Calculated properties

| compound | symmetry | case | method | result |
|---|---|---|---|---|
| Ni₃NbTi₄Ge₄ | Pm, monoclinic | Pd at the Ni position (3-fold site), 1/6 substitution | r2SCAN | a 6.420 Å; unit-cell edge length b 3.694 Å; cell length c 7.499 Å; average distance from the dopant site to its 3 nearest neighbors 2.516 Å; volume change per atom 1.409 % |
| Ni₈Sb(101) surface | I4/mmm, tetragonal | d_slab = 12.9 Å | vdW-DF-C09 | net magnetic moment μ 0.3 μB per atom |